Calculated properties

1. rearranged form of amorphous Al2O3 with F, one impact of a neutral 15 eV Ar atom, incident along the normal, aimed at a point 0.1 Å from the middle of the widest gap between the top atoms, on a line that passes 0.39 Å from Al 1.4 Å below the top and 1.55 Å from O 0.9 Å below the top, slab at 0 K, at the moment of the greatest force on the projectile: r2SCAN+rVV10 on r2SCAN geometries (remark: not checked against measurements; one trajectory, not a mean; a learned potential made the glass) potential energy (relative to the slab at rest and the projectile far away) 9.02 eV
2. GaN(0001), with three Cl for every four top Ga atoms, one impact of a neutral 35 eV Ar atom, incident along the normal, aimed at a point 0.1 Å from the highest atom, which is Cl, on a line that passes 0.13 Å from Cl 2.1 Å above the top and 0.40 Å from Ga at the top, slab at 0 K, at the moment of the greatest force on the projectile: r2SCAN (remark: not checked against measurements; one trajectory, not a mean) potential energy (relative to the slab at rest and the projectile far away) 18.65 eV
3. Si(100)-(2×1), with one Cl on each dimer atom, one impact of a neutral 25 eV Ne atom, incident along the normal, on a line that passes 1.91 Å from Si 1.2 Å below the top and 0.14 Å from Si 2.5 Å below the top, slab at 0 K, at the moment of the greatest force on the projectile: PBEsol on r2SCAN geometries (remark: not checked against measurements; one trajectory, not a mean) potential energy (relative to the slab at rest and the projectile far away) 15.81 eV
4. clean W(110), one impact of a neutral 25 eV Kr atom, normal impact on a slab at 0 K, aimed 0.1 Å away from the topmost W, with a top W atom 0.10 Å off the incident axis and another W, 2.1 Å deep, 1.48 Å off it, taken when the force acting on the projectile is strongest: r2SCAN (remark: not checked against measurements; one trajectory, not a mean) potential energy (relative to the slab at rest and the projectile far away) 18.61 eV
5. pristine (-111) facet of m-HfO2, one impact of a neutral 50 eV Kr atom, normal incidence, impact line 0.80 Å from an O atom 1.2 Å below the top and 1.59 Å from a Hf atom 1.2 Å below the top, slab at 0 K, at peak force on the projectile: r2SCAN+rVV10 on r2SCAN geometries (remark: not checked against measurements; one trajectory, not a mean) potential energy (relative to the slab at rest and the projectile far away) 19.19 eV
6. Mo(110), with half a layer of O in threefold hollows (2×1), one impact of a neutral 50 eV Ar atom, incident at 30° from the normal, on a line that passes 0.18 Å from Mo at the top and 1.82 Å from O 1.1 Å above the top, slab at 0 K, at the moment of the greatest force on the projectile: PBEsol on r2SCAN geometries (remark: not checked against measurements; one trajectory, not a mean) potential energy (relative to the slab at rest and the projectile far away) 34.85 eV
7. clean (100) surface of Si0.5Ge0.5 with a p(2×2) arrangement of buckled dimers, one impact of a neutral 35 eV Ar atom, at normal incidence, lateral offsets 0.80 Å from Ge at the top and 1.81 Å from Ge 1.5 Å down from the top, surface at 0 K, at F_max on the projectile: r2SCAN+rVV10 on r2SCAN geometries (remark: not checked against measurements; one trajectory, not a mean) potential energy (relative to the slab at rest and the projectile far away) 15.48 eV